* (100) TaWO4 surface (No. 31), t_film = 6.9 Å: PBEsol (remark: doubtful: the cell isn't fully relaxed) surface energy per unit area 1.53 J m-2
* MgGa2GeO6 (C2/c), (010) surface, 10.4 Å film: LDA (remark: doubtful: it includes the strain energy of another functional's geometry) surface energy per unit area 1.37 J m-2
* YbNiGa (Pnma), (001) surface, 14.7 Å film: HSE06 (remark: doubtful: it includes the strain energy of another functional's geometry) surface energy per unit area 1.12 J m-2
* Ca2NF (calcium nitride fluoride) (No. 227), (001) facet, t_film = 12.3 Å: PBEsol surface energy per unit area 0.66 J m-2
* KBS2 (potassium metathioborate) (No. 167), (10-11) facet, t_film = 10.7 Å: PBEsol+D3(BJ) (remark: doubtful: it includes the strain energy of another functional's geometry) surface energy per unit area 0.35 J m-2
* (100) Ag7Cu2 surface (No. 2), t_film = 9.6 Å: MACE-MPA-0 (machine-learned potential) (remark: doubtful: a label or description may not fit the structure that was computed) surface energy per unit area 0.92 J m-2
* HfZrCu6 (R-3), (11-20) surface, 11.1 Å film: vdW-DF3-opt2 (remark: doubtful: it includes the strain energy of another functional's geometry) surface energy per unit area 1.93 J m-2
* ZrGeO4 (I41/a), (101) surface, 8.8 Å film: HSE06 surface energy per unit area 1.58 J m-2